{"compound": "Mo(110) (clean surface)", "system": "reaction Ru(EtCp)(dmpd) → C14H19Ru* + H* (by C-H scission; Ru(EtCp)(dmpd) = (2,4-dimethylpentadienyl)(ethylcyclopentadienyl)ruthenium), lateral cell area: 1.12 nm²", "method": "r2SCAN+rVV10", "Bader charge of the reacting Mo atom at the transition state [e]": 0.26, "Bader charge of the reacting C atom at the transition state [e]": -0.38, "Bader charge of the reacting H atom at the transition state [e]": -0.17}
{"compound": "reaction Ir(acac)(CO)2(g) + Al(C2H5)3(g) → IrAl(s) + CH3C(O)CHCCH2(g) + 3 C2H4(g) + 2 CO(g) + H2(g) + H2O(g)", "system": "acac: acetylacetonate", "method": "RPBE//rev-vdW-DF2", "remark": "this method missed its lab check, putting depositions too far uphill", "electronic reaction energy [eV]": 3.30, "reaction free energy with each gas at 1 bar (200 °C) [eV]": -1.35, "reaction free energy with each gas at 1 bar (300 °C) [eV]": -2.20, "reaction free energy with each gas at 1 bar (400 °C) [eV]": -3.04}